Calculated properties

PBEsol gives ilmenite-type NaBiO3 a CBM effective mass of 0.35 m_e.

PBE predicts that Mg6CdFeO8 (No. 123) ((001) plane strained biaxially by +1%, remaining dimensions unchanged) has a magnetization M of 0.25 Bohr magnetons per atom.